Calculated properties

Ge2MgPtSr (space group I-4m2, No. 119) was studied in HSE, where its elastic constant C33 equals 158.4 GPa, its elastic constant C44 equals 56.66 GPa, its Poisson's ratio (Hill average) equals 0.244, its longitudinal speed of sound in a polycrystal equals 4.417 km/s, its transverse speed of sound in a polycrystal equals 2.568 km/s and its elastic Debye temperature equals 310.2 K.

Within vdW-DF2, BaSrTa2O6 (space group P4/mmm) is found to have an elastic constant C33 of 315.9 GPa, an elastic constant C44 of 63.62 GPa, a Poisson's ratio (Hill average) of 0.289, a longitudinal speed of sound in a polycrystal of 5.897 km/s, a transverse speed of sound in a polycrystal of 3.211 km/s and an elastic Debye temperature of 438.2 K.

Co3Ga4Ti (space group P4/mmm, No. 123) was studied in GGA-PBEsol, where its elastic constant C33 equals 220.2 GPa, its elastic constant C44 equals 124.1 GPa, its Poisson's ratio (Hill average) equals 0.291, its longitudinal speed of sound in a polycrystal equals 5.833 km/s, its transverse speed of sound in a polycrystal equals 3.165 km/s and its elastic Debye temperature equals 454.6 K.

Within GGA-PBEsol, AlC2Ta2Zr (space group P63/mmc, No. 194) is found to have an elastic constant C33 of 350.6 GPa, an elastic constant C44 of 167.5 GPa, a Poisson's ratio (Hill average) of 0.221, a longitudinal speed of sound in a polycrystal of 6.262 km/s, a transverse speed of sound in a polycrystal of 3.746 km/s and an elastic Debye temperature of 515.7 K.

Within GGA-PBEsol, Ir6TaZr (space group P4/mmm, No. 123) is found to have an elastic constant C33 of 514.1 GPa, an elastic constant C44 of 251.8 GPa, a Poisson's ratio (Hill average) of 0.246, a longitudinal speed of sound in a polycrystal of 5.453 km/s, a transverse speed of sound in a polycrystal of 3.165 km/s and an elastic Debye temperature of 424.8 K.

Within HSE, H4Mg2Pd (space group I4/mmm, No. 139) is found to have an elastic constant C33 of 178.8 GPa, an elastic constant C44 of 33.55 GPa, a Poisson's ratio (Hill average) of 0.286, a longitudinal speed of sound in a polycrystal of 5.403 km/s, a transverse speed of sound in a polycrystal of 2.958 km/s and an elastic Debye temperature of 469.2 K.

Al4PtSi (space group P4/mmm, No. 123) was studied in GGA-PBEsol, where its elastic constant C33 equals 143.8 GPa, its elastic constant C44 equals 82.71 GPa, its Drude plasma energy (mean over directions) equals 4.771 eV, its Drude plasma energy (in the basal plane) equals 4.887 eV, its Drude plasma energy (along c) equals 4.532 eV and its resistivity times mean free path, ρλ (mean over directions) equals 18.00 10⁻¹⁶ Ω m².

Within LDA, ordered Mg0.75Cd0.25O (space group R-3m, No. 166) is found to have an elastic constant C33 of 336.3 GPa, an elastic constant C44 of 98.95 GPa, a Poisson's ratio (Hill average) of 0.235, a longitudinal speed of sound in a polycrystal of 7.731 km/s, a transverse speed of sound in a polycrystal of 4.550 km/s and an elastic Debye temperature of 696.5 K.

As2LaRhRu (space group I-4m2, No. 119) was studied in GGA-PBEsol, where its elastic constant C33 equals 108.1 GPa, its elastic constant C44 equals 35.26 GPa, its Drude plasma energy (mean over directions) equals 3.608 eV, its Drude plasma energy (in the basal plane) equals 3.395 eV, its Drude plasma energy (along c) equals 4.002 eV and its resistivity times mean free path, ρλ (mean over directions) equals 17.86 10⁻¹⁶ Ω m².

SrIr3B2 (space group P6/mmm) was studied in GGA-PBEsol, where its elastic constant C33 equals 478.9 GPa, its elastic constant C44 equals 130.0 GPa, its Drude plasma energy (mean over directions) equals 3.993 eV, its Drude plasma energy (in the basal plane) equals 4.018 eV, its Drude plasma energy (along c) equals 3.944 eV and its resistivity times mean free path, ρλ (mean over directions) equals 22.10 10⁻¹⁶ Ω m².

Within GGA-PBEsol, Y3Li2Ag (space group P4/mmm) is found to have an elastic constant C33 of 55.62 GPa, an elastic constant C44 of 31.29 GPa, a Drude plasma energy (mean over directions) of 3.641 eV, a Drude plasma energy (in the basal plane) of 3.938 eV, a Drude plasma energy (along c) of 2.958 eV and a resistivity times mean free path, ρλ (mean over directions) of 14.50 10⁻¹⁶ Ω m².

ordered Hf0.5Zr1.5Pd (space group P4mm, No. 99) was studied in GGA-PBEsol, where its elastic constant C33 equals 161.7 GPa, its elastic constant C44 equals 71.28 GPa, its Poisson's ratio (Hill average) equals 0.331, its longitudinal speed of sound in a polycrystal equals 4.673 km/s, its transverse speed of sound in a polycrystal equals 2.350 km/s and its elastic Debye temperature equals 292.7 K.

HfIr2TiY (space group I-4m2, No. 119) was studied in GGA-PBEsol, where its elastic constant C33 equals 232.0 GPa, its elastic constant C44 equals 28.40 GPa, its Drude plasma energy (mean over directions) equals 3.022 eV, its Drude plasma energy (in the basal plane) equals 3.053 eV, its Drude plasma energy (along c) equals 2.961 eV and its resistivity times mean free path, ρλ (mean over directions) equals 15.77 10⁻¹⁶ Ω m².

Within GGA-PBEsol, Rh3Sr2Zn (space group R-3m, No. 166) is found to have an elastic constant C33 of 172.9 GPa, an elastic constant C44 of 32.22 GPa, a Drude plasma energy (mean over directions) of 3.022 eV, a Drude plasma energy (in the basal plane) of 3.459 eV, a Drude plasma energy (along c) of 1.859 eV and a resistivity times mean free path, ρλ (mean over directions) of 20.68 10⁻¹⁶ Ω m².

Within GGA-PBEsol, ordered Mg0.8Zn0.2Se (space group R3m, No. 160) is found to have an elastic constant C33 of 85.10 GPa, an elastic constant C44 of 13.60 GPa, a Poisson's ratio (Hill average) of 0.351, a longitudinal speed of sound in a polycrystal of 4.449 km/s, a transverse speed of sound in a polycrystal of 2.131 km/s and an elastic Debye temperature of 242.8 K.

Within GGA-PBEsol, Mo4Rh (space group R-3m) is found to have an elastic constant C33 of 462.9 GPa, an elastic constant C44 of 97.00 GPa, a Drude plasma energy (mean over directions) of 5.197 eV, a Drude plasma energy (in the basal plane) of 4.801 eV, a resistivity times mean free path, ρλ (mean over directions) of 8.197 10⁻¹⁶ Ω m² and a resistivity times mean free path, ρλ (in the basal plane) of 9.280 10⁻¹⁶ Ω m².

Within HSE, Sc3Ni2Cd (space group P4/mmm) is found to have an elastic constant C33 of 128.5 GPa, an elastic constant C44 of 51.33 GPa, a Poisson's ratio (Hill average) of 0.287, a longitudinal speed of sound in a polycrystal of 5.101 km/s, a transverse speed of sound in a polycrystal of 2.786 km/s and an elastic Debye temperature of 353.9 K.

Hf2Ta3NbC6 (space group P-3m1) was studied in GGA-PBEsol, where its elastic constant C33 equals 552.9 GPa, its elastic constant C44 equals 252.1 GPa, its Poisson's ratio (Hill average) equals 0.213, its longitudinal speed of sound in a polycrystal equals 6.790 km/s, its transverse speed of sound in a polycrystal equals 4.099 km/s and its elastic Debye temperature equals 600.6 K.

Within GGA-PBEsol, Sn2SiGe3 (space group P3m1) is found to have an elastic constant C33 of 121.0 GPa, an elastic constant C44 of 32.57 GPa, a Poisson's ratio (Hill average) of 0.252, a Vickers hardness (empirical estimate) of 5.294 GPa, a longitudinal speed of sound in a polycrystal of 4.543 km/s and a transverse speed of sound in a polycrystal of 2.615 km/s.

Within HSE, V2Co (space group I4/mcm) is found to have an elastic constant C33 of 417.9 GPa, an elastic constant C44 of 75.51 GPa, a Poisson's ratio (Hill average) of 0.398, a longitudinal speed of sound in a polycrystal of 6.460 km/s, a transverse speed of sound in a polycrystal of 2.662 km/s and an elastic Debye temperature of 389.9 K.

CuIn3Mg3Rh2 (space group P-62m, No. 189) was studied in GGA-PBEsol, where its elastic constant C33 equals 129.8 GPa, its elastic constant C44 equals 45.71 GPa, its Poisson's ratio (Hill average) equals 0.309, its longitudinal speed of sound in a polycrystal equals 4.599 km/s, its transverse speed of sound in a polycrystal equals 2.419 km/s and its elastic Debye temperature equals 311.9 K.

B2IrRhSr (space group I-4m2, No. 119) was studied in GGA-PBEsol, where its elastic constant C33 equals 126.3 GPa, its elastic constant C44 equals 38.99 GPa, its Poisson's ratio (Hill average) equals 0.218, its longitudinal speed of sound in a polycrystal equals 4.831 km/s, its transverse speed of sound in a polycrystal equals 2.902 km/s and its elastic Debye temperature equals 381.1 K.

Within GGA-PBEsol, NbO6Pb2Ti (space group P4/mmm, No. 123) is found to have an elastic constant C33 of 334.1 GPa, an elastic constant C44 of 61.54 GPa, a Poisson's ratio (Hill average) of 0.322, a longitudinal speed of sound in a polycrystal of 5.858 km/s, a transverse speed of sound in a polycrystal of 3.000 km/s and an elastic Debye temperature of 429.5 K.

CGeSn2 (space group R3m, No. 160) was studied in GGA-PBEsol, where its elastic constant C33 equals 157.4 GPa, its elastic constant C44 equals 33.38 GPa, its Poisson's ratio (Hill average) equals 0.284, its Vickers hardness (empirical estimate) equals 5.553 GPa, its longitudinal speed of sound in a polycrystal equals 4.457 km/s and its transverse speed of sound in a polycrystal equals 2.449 km/s.

In2Ni3PdZr2 (space group P-4m2, No. 115) was studied in GGA-PBEsol, where its elastic constant C33 equals 202.3 GPa, its elastic constant C44 equals 69.41 GPa, its Poisson's ratio (Hill average) equals 0.352, its longitudinal speed of sound in a polycrystal equals 4.962 km/s, its transverse speed of sound in a polycrystal equals 2.370 km/s and its elastic Debye temperature equals 316.6 K.

Within GGA-PBEsol, Co2VSi3 (space group P-4m2) is found to have an elastic constant C33 of 310.4 GPa, an elastic constant C44 of 97.32 GPa, a Poisson's ratio (Hill average) of 0.310, a longitudinal speed of sound in a polycrystal of 7.547 km/s, a transverse speed of sound in a polycrystal of 3.958 km/s and an elastic Debye temperature of 563.5 K.

Ag5In (space group P-62m, No. 189) was studied in GGA-PBEsol, where its elastic constant C33 equals 179.7 GPa, its elastic constant C44 equals 25.75 GPa, its Poisson's ratio (Hill average) equals 0.375, its longitudinal speed of sound in a polycrystal equals 3.795 km/s, its transverse speed of sound in a polycrystal equals 1.698 km/s and its elastic Debye temperature equals 220.4 K.

Hf2Nb4CN5 (space group P3m1) was studied in GGA-PBEsol, where its elastic constant C33 equals 459.0 GPa, its elastic constant C44 equals 219.5 GPa, its Poisson's ratio (Hill average) equals 0.276, its longitudinal speed of sound in a polycrystal equals 7.118 km/s, its transverse speed of sound in a polycrystal equals 3.958 km/s and its elastic Debye temperature equals 591.5 K.

H2PtZr2 (space group I4/mmm, No. 139) was studied in vdW-DF2, where its elastic constant C33 equals 174.4 GPa, its elastic constant C44 equals 39.98 GPa, its Poisson's ratio (Hill average) equals 0.396, its longitudinal speed of sound in a polycrystal equals 4.309 km/s, its transverse speed of sound in a polycrystal equals 1.790 km/s and its elastic Debye temperature equals 250.0 K.

Within GGA-PBEsol, HfN2V (space group P-6, No. 174) is found to have an elastic constant C33 of 758.1 GPa, an elastic constant C44 of 147.3 GPa, a Poisson's ratio (Hill average) of 0.247, a longitudinal speed of sound in a polycrystal of 6.999 km/s, a transverse speed of sound in a polycrystal of 4.057 km/s and an elastic Debye temperature of 620.8 K.

Within GGA-PBEsol, Al3MoRu4 (space group P4/mmm, No. 123) is found to have an elastic constant C33 of 410.8 GPa, an elastic constant C44 of 105.7 GPa, a Poisson's ratio (Hill average) of 0.294, a longitudinal speed of sound in a polycrystal of 6.697 km/s, a transverse speed of sound in a polycrystal of 3.615 km/s and an elastic Debye temperature of 504.4 K.

Ga3Ge2RuSc3 (space group P-62m, No. 189) was studied in GGA-PBEsol, where its elastic constant C33 equals 195.4 GPa, its elastic constant C44 equals 85.82 GPa, its Poisson's ratio (Hill average) equals 0.247, its longitudinal speed of sound in a polycrystal equals 5.588 km/s, its transverse speed of sound in a polycrystal equals 3.239 km/s and its elastic Debye temperature equals 416.2 K.